Simulation summary

lone silver adatom on suspended monolayer 1H-WS2 with a tungsten monovacancy by HSE06+rVV10 on r2SCAN+rVV10 geometries (remark: not checked against measurements; leaving the opening costs more) -> out-of-plane migration barrier through the layer from the landing site 0.01 eV
Sc adatom on free-standing graphene with a divacancy having 4 edge C atoms substituted by N by rev-vdW-DF2 on r2SCAN+rVV10 geometries (remark: not checked against measurements; leaving the opening costs more) -> out-of-plane migration barrier through the layer from the landing site 1.10 eV
one Ir atom on free-standing pristine monolayer h-BN, at 6% biaxial tension by RPBE on r2SCAN+rVV10 geometries (remark: not checked against measurements) -> out-of-plane migration barrier through the layer from the landing site 2.71 eV
K single atom on suspended monolayer h-BN containing a four-atom vacancy cluster (N + 3 nearest neighbours) by rev-vdW-DF2 on r2SCAN+rVV10 geometries (remark: not checked against measurements; leaving the opening costs more) -> out-of-plane migration barrier through the layer from the landing site 0.55 eV
one Mg atom on free-standing graphene with a six-atom hole (one ring) whose 6 rim atoms are replaced by O by RPBE on r2SCAN+rVV10 geometries (remark: not checked against measurements) -> out-of-plane migration barrier through the layer from the landing site 0.52 eV
lone Au atom on unsupported monolayer 1H-MoS2 with one S vacancy on the upper face, under 2% in-plane biaxial tension by HSE06+rVV10 on r2SCAN+rVV10 geometries (remark: not checked against measurements) -> through-sheet diffusion barrier from above, starting at the landing site 5.04 eV, ΔE‡ for upward passage through the sheet, relative to the landing site on the lower face 2.88 eV
single Mn atom on freestanding pristine monolayer MoTe2 in the 1H phase by rev-vdW-DF2 on r2SCAN+rVV10 geometries (remark: not checked against measurements; a trap on the path costs more to leave) -> out-of-plane migration barrier through the layer from the landing site 0.66 eV
Pb single atom on suspended monolayer h-BN with a single V_B defect by RPBE on r2SCAN+rVV10 geometries (remark: not checked against measurements; leaving the opening costs more) -> out-of-plane migration barrier through the layer from the landing site 4.47 eV